Calculated properties

Q: What does r2SCAN give for the tetragonal (P42/nmc) phase of ZrO2 doped with Er on 6.25% of cation sites, with 1.56% of the O sites vacant for charge compensation (coherent with the (001) plane of the polar phase at -2% biaxial strain, in its own most stable orientation, one SQS supercell (Zr30Er2O63)) (remark: not checked against measurements; 4f levels left out)?
A: The theoretical band gap (counting any defect levels) is 4.47 eV.

Q: What does DD-PBE0 on r2SCAN+rVV10 geometries give for lutetium-doped TiO2 anatase (2 Lu in place of titanium and 1 vacant oxygen site in 16 formula units) (space group P1, fully optimized lattice, most stable atomic arrangement found) (remark: not checked against measurements; 4f levels left out)?
A: The theoretical band gap is 3.80 eV.

Task: estimate the HSE06 on r2SCAN+rVV10 geometries result for wurtzite AlN with Ca on 25% of the cation sites and Ta on 12.5% of the cation sites (stress-free, one quasi-random Al30Ca12Ta6N48 cell, lowest unconstrained path found for polarization reversal in 48 formula units).
Answer: theoretical band gap (at the transition state) 2.34 eV

Task: estimate the r2SCAN result for Pca2₁ ZrO2 with 3.12% Ca on cation sites, compensated by vacancies on 1.56% of O sites (coherent with the (111) plane of the polar phase at +3% biaxial strain, in its own most stable orientation, one SQS supercell (Zr31CaO63)) (remark: not checked against measurements).
Answer: theoretical band gap (counting any defect levels) 4.04 eV

Task: estimate the HSE06 on r2SCAN+rVV10 geometries result for wurtzite Al0.83Sc0.17N with O on 6.25% of the anion sites and compensating vacancies on 2.08% of the cation sites (stress-free, one quasi-random Al39Sc8N45O3 cell) (remark: this method missed its lab check).
Answer: theoretical band gap (counting any defect levels) 4.92 eV

Task: estimate the HSE06 result for Sb-doped wurtzite GaN with Sb on 33.3% of cation sites (stress-free, Ga32Sb16N48 SQS supercell, one configuration) (remark: this method missed its lab check).
Answer: theoretical band gap (counting any defect levels) 1.15 eV

Task: estimate the HSE06 on r2SCAN+rVV10 geometries result for B-doped wurtzite AlN with B on 8.33% of cation sites ((0001) film, 0% biaxial strain, one Al44B4N48 SQS) (remark: this method missed its lab check).
Answer: theoretical band gap (counting any defect levels) 5.69 eV

Q: What does HSE06 on r2SCAN+rVV10 geometries give for brookite TiO2 with 2 Er for Ti and 1 O vacancy in 8 formula units (lowest arrangement found, stress-free, space group P-1) (remark: not checked against measurements; the brookite cell is partly reconstructed; the brookite cell's phonons weren't tested; 4f levels left out)?
A: The theoretical band gap is 4.27 eV.

Q: What does HSE06 on r2SCAN+rVV10 geometries give for Ce-doped polar orthorhombic HfO2 (Pca2₁) with Ce on 6.25% of cation sites ((001) film, -1% biaxial strain, Hf30Ce2O64 SQS cell, homogeneous polarization switching with polar and spacer layers interchanged)?
A: The theoretical band gap (at the transition state) is 4.27 eV.

Task: estimate the PBEsol result for Hf0.5Zr0.5O2 in the orthorhombic Pbcn structure with 12.5% Te substitution on the cation sublattice (stress-free, Hf14Zr14Te4O64 SQS supercell, one configuration) (remark: not checked against measurements).
Answer: theoretical band gap (counting any defect levels) 3.28 eV

Q: What does HSE06 on r2SCAN+rVV10 geometries give for perovskite SrTiO3 with 1 La for Sr and 1 Al for Ti in 4 formula units (lowest arrangement found, (111) film at +2% biaxial strain, space group P1) (remark: not checked against measurements; for one orientation of the dopants)?
A: The theoretical band gap is 3.53 eV.

Q: What does HSE06 on r2SCAN+rVV10 geometries give for antipolar orthorhombic (Pbca) HfO2 with Al on 6.25% of the cation sites, Ce on 3.12% of the cation sites and compensating vacancies on 1.56% of the O sites (stress-free, one quasi-random Hf29Al2CeO63 cell) (remark: not checked against measurements)?
A: The theoretical band gap (counting any defect levels) is 3.84 eV.

Q: What does HSE06 on r2SCAN+rVV10 geometries give for perovskite BaTiO3 with 1 Ba vacancy and 1 O vacancy in 8 formula units (lowest arrangement found, stress-free, space group Cm) (remark: not checked against measurements)?
A: The theoretical band gap is 3.59 eV.

Task: estimate the r2SCAN+rVV10 result for monoclinic (P21/c) ZrO2 with Dy on 12.5% of the cation sites and compensating vacancies on 3.12% of the O sites (stress-free, one quasi-random Zr28Dy4O62 cell) (remark: not checked against measurements; 4f levels left out).
Answer: theoretical band gap (counting any defect levels) 3.98 eV

Q: What does HSE06 on r2SCAN+rVV10 geometries give for the tetragonal (P42/nmc) phase of HfO2 doped with Mg on 3.12% of cation sites, with 1.56% of the O sites vacant for charge compensation (coherent with the (001) plane of the polar phase at +1% biaxial strain, in its own most stable orientation, one SQS supercell (Hf31MgO63)) (remark: not checked against measurements; the tetragonal cell is distorted, and is tetragonal only on average)?
A: The theoretical band gap (counting any defect levels) is 5.78 eV.

Q: What does HSE06 on r2SCAN+rVV10 geometries give for monoclinic (P21/c) HfO2 with Al on 6.25% of the cation sites and compensating vacancies on 1.56% of the O sites (clamped to the polar phase's (001) plane at 0% biaxial strain, in its own lowest orientation, one quasi-random Hf30Al2O63 cell) (remark: not checked against measurements)?
A: The theoretical band gap (counting any defect levels) is 5.71 eV.